Computed values

Calculations on the aqueous cleavage of the Si-C bond of Si(OH)3-CH2SiH3 (a cluster model of SiC or SiCO) by two HF (3 further explicit waters, etchant at 1 mol/L, its parts already together, a second alternative to the lowest path found, direct path with no adduct) with r²SCAN-D4/SMD//B3LYP-D4 (remark: this method missed its lab check) yield a largest free energy barrier at 25 °C measured from the reactants or any preceding minimum of 139.7 kJ/mol. Calculations on titanium incorporated on the tungsten sublattice in 2H-WSe$_{2}$ in P6$_{3}$/mmc, #194 (under the most favourable growth conditions for the dopant, Δμ_Ti = -3.93 eV and Δμ_W = -1.83 eV relative to the elemental phases) with r²SCAN+rVV10 with HSE06 band edges (remark: a lower state may be missing; not checked against measurements) yield a defect formation energy at the valence band maximum (q = 0) of 1.10 eV. With r²SCAN with half a core hole, we obtain for an O atom (neighbours Zn at 1.94 Å (which has 4 O), Zn at 2.04 Å (4 O), In at 2.16 Å (5 O), In at 2.17 Å (6 O); 3.98 Å from the defect) at an O vacancy (charge 0; the missing O was bonded to 1 In, 1 Ga and 1 Zn; nearest metals Zn at 1.6 Å, Ga at 1.9 Å, In at 1.9 Å, Ga at 2.6 Å and Ga at 3.0 Å) in amorphous InGaZnO4 (1 eV broadening, energy scale calibrated to ZnO's measured peak) (remark: not checked against measurements; a learned potential made the glass) an O K-edge XANES peak height (absolute cross section, peak 1 of 3) of 1.02 Mb, an O K-edge absorption cross section at the 2nd of 3 peaks of 0.98 Mb and an O K-edge XANES intensity at the top of peak 3 of 3 (as a cross section) of 0.69 Mb. Calculations on gaseous ZrCl3(OSiH3)⁺ (doublet, cation of: trichloro(siloxo)zirconium) with ωB97X-D3(BJ) yield a Zr Hirshfeld charge of 0.91 e, a least positive chlorine partial atomic charge (Hirshfeld) of -0.08 e, a most positive Hirshfeld charge on a single Cl atom of 0.09 e, a Hirshfeld charge on the siloxo ligand of -0.02 e, a Hirshfeld spin density on Zr of 0.00 and a lowest spin population on an individual chlorine atom from Hirshfeld analysis of 0.00. With r²SCAN+rVV10, we obtain for SiMe3(NEt2) adsorbed on amorphous Al2O3 with 7.2 OH per nm² (undissociated, 0.90 molecules/nm²) (remark: one small patch, and a learned potential made the glass; the surface is metastable, as it has a lower form) an adsorbate charge state from Bader charge analysis (net charge, electron gain negative) of 0.07 e and an E$_{vac}$(after adsorption) − E$_{vac}$(before adsorption) of -0.40 eV. Calculations on the gas-phase dissociative electron attachment e⁻ + Zr(NH2)(NMe2) → Zr(NMe2)⁻ + NH2 with ωB97M-V//ωB97X-D3(BJ) (remark: not checked against measurements; a ground state's spin is unsure; spin-contaminated) yield a thermochemical threshold at 0 K of 3.83 eV. Calculations on the aqueous conversion of [Pb(C3H4N2)(H2O)4]²⁺ (roughly square pyramidal, singlet, ligand bound by 1 ring N, protonated at ring N) to [Pb(C3H4N2)(H2O)3]²⁺ (seesaw, singlet, ligand bound by 1 ring N, protonated at ring N) (balanced by liquid water; ligand, in any protonation state: pyrazole) with ωB97M-V/SMD//B3LYP-D4 with no outer waters (remark: not checked against measurements) yield a standard Gibbs free energy change at 25 °C of -7.1 kJ/mol. Calculations on a single Ru atom adsorbed on Ru(0001) with 5.9 preadsorbed I atoms per nm² (slab area 1.02 × 10⁻¹⁴ cm² per cell) with optB88-vdW//rev-vdW-DF2 (remark: the same calculation in rev-vdW-DF2 missed its lab check on clean surfaces) yield a ΔE$_{form}$ vs. Ru(s) of 1.41 eV and a ΔΔE_ads vs. clean surface (positive = weaker binding) of 0.15 eV.